the reaction Co(CO)4* → Co(CO)3* + CO* on Al/Co-terminated CoAl(110) precovered with 3.3 C2H5 per nm², 0.91 nm² cell | r²SCAN+rVV10//rev-vdW-DF2 (remark: the same calculation in rev-vdW-DF2 missed its lab check on clean surfaces' barriers; the barrier may be too high, as the path starts above the reactants' lowest state; the slab's lower magnetic state isn't used) | TS energy vs. gas-phase reactant -3.43 eV
amorphous gallium zinc oxide with an atomic Ga:Zn ratio of 2:1, Ga atom (bonded to 4 O at 1.78 to 1.90 Å) (the lower in coupling of 2 such), no defects, quench #7 | HSE06 on r²SCAN geometries (remark: such values missed their lab check; a learned potential made the glass) | ⁷¹Ga quadrupolar coupling constant C_Q -19.4 MHz
In-Ga-Zn oxide (amorphous, 2:1:3 metal atomic ratio), O atom (neighbours Ga at 1.84 Å (which has 4 O), Zn at 2.03 Å (4 O), In at 2.17 Å (6 O), In at 2.20 Å (6 O)), melt-quench model no. 3, without defects, 1 eV smearing, energy calibration from the experimental ZnO peak position | LAK with a full core hole on r²SCAN geometries (remark: such values missed their lab check; a learned potential made the glass) | O K-edge absorption onset at a cross section of 0.25 Mb 532.44 eV | O K-edge XAS centroid (528–548 eV) 538.85 eV | energy of the 1st of 4 peaks in the oxygen K-edge X-ray absorption spectrum 534.2 eV | O K-edge absorption peak energy (2nd of 4 peaks) 537.6 eV | energy of the 3rd of 4 absorption maxima at the oxygen K edge 540.3 eV | O K-edge XAS peak position (4th of 4 peaks) 544.8 eV
h-BN (P63/mmc), C on B's site next to a vacancy of N, at the measured lattice, charge -2, atom: N with 2 B at 1.44 to 1.49 Å and 1 C at 1.85 Å, 1.3 Å from the defect | r²SCAN | QTAIM atomic charge of N in the ground state -1.78 e | Δq_Bader(N) relative to the pristine bulk 0.44 e
bare Mo(110), band of the Mo-O stretch of O bonded to Mo (one mode per cell) at the reacting site after the step MoOCl4 → MoOCl3* + Cl*, 1.1 nm² cell | GGA-PBEsol (remark: the product may have lower forms) | average length of the bonds undergoing the stretching vibration 1.694 Å
aniline adsorbed on Cu(100), with half a layer of Cl in fourfold hollows (c(2×2)), molecularly adsorbed at 0.99 per nm² | r²SCAN+rVV10 | Bader charge on the adsorbate (net, positive for electron loss) 0.13 e | adsorbate-induced work function change -0.09 eV
fluorinated wurtzite ZnO(10-10), with 11.9 F per nm², C atom (bonded to 2 O and C) of intact adsorbed acetic acid, coverage 0.75 per nm² | r²SCAN+rVV10 (remark: the surface is metastable, as it has a lower form) | length of the shortest carbon–oxygen bond 1.27 Å | longest C–O bond length 1.28 Å | C–C bond length 1.48 Å | z coordinate relative to the highest non-hydrogen atom of the slab without adsorbate 0.4 Å
adsorbed AlI3 on Al-terminated Al3Ta(110) carrying 15.1 pre-adsorbed F per nm², A = 1.4 nm² | RPBE//rev-vdW-DF2 (remark: the same calculation in rev-vdW-DF2 missed its lab check on clean surfaces; the surface itself rearranges; the layer rearranges into a lower form than its reference; it may split as it lands; the layer has a lower arrangement that the search missed; the search may have missed a lower arrangement of the layer; may include a further rebuilding of the surface; it binds differently on the clean surface) | shift in adsorption energy vs. the clean surface (positive if weaker) 2.09 eV
In-Ga-Zn oxide (amorphous, 1:3:6 metal atomic ratio), O atom (bonded to 2 Ga and 1 Zn; to 1 Ga and 2 Zn without the defect; 2.52 Å from the defect) at an O vacancy with one H 2.9 Å away (charge -1; as H on metal; the missing O was bonded to 1 Ga and 3 Zn; the metals nearest to the vacant site are Zn at 1.7 Å, Ga at 1.7 Å, Zn at 1.7 Å, Zn at 2.6 Å and Zn at 2.9 Å) | r²SCAN (remark: such values missed their lab check; a learned potential made the glass; metals trap two of the electrons, and in HSE06 such forms are almost never as stable as charge +1) | oxygen-17 quadrupolar coupling C_Q 5.50 MHz | EFG tensor asymmetry 0.26
second intermediate of the Ge(SiH3)(OH)F–SiH3 cluster (modelling SiGe) during hydrolytic cleavage of its Ge–Si bond in water, 3 further explicit waters, in pure water, associative path; at this point: with the bond broken and a new group on the center | ωB97M-V/SMD//B3LYP-D4 | intrinsic atomic orbital partial charge on the central germanium atom 1.38 e | charge of the departing Si atom in the intrinsic atomic orbital basis -0.27 e
amorphous In2O3, In atom (bonded to 6 O; 2.61 Å from the defect) at interstitial H (charge -1; as a hydroxyl; nearest metals In at 2.5 Å, In at 2.6 Å, In at 2.7 Å, In at 2.9 Å and In at 3.0 Å) | HSE06 on r²SCAN geometries (remark: such values missed their lab check, which had only other elements; a learned potential made the glass; it may ionize in a larger cell; metals trap two of the electrons, and in HSE06 such forms are almost never as stable as charge +1) | ¹¹⁵In C_Q -146 MHz
HfZrO4 (No. 7), Si–W complex (Si_Hf–W_Hf), polar orthorhombic phase, Hf and Zr in alternate (001) planes, charge -1, spin 3/2, about C1 symmetry, nucleus: Zr with 7 O at 2.05 to 2.28 Å, 3.42 Å from the atom with the most spin | HSE06 (remark: hardly checked against measurements for such a metal; the isotropic part is numerically unsure by about 3 MHz; the isotropic part lacks core polarization) | smallest-magnitude principal value of the ⁹¹Zr hyperfine tensor -3.81 MHz | ⁹¹Zr principal hyperfine coupling constant of intermediate magnitude -4.36 MHz | zirconium-91 principal hyperfine coupling (largest in magnitude) -4.96 MHz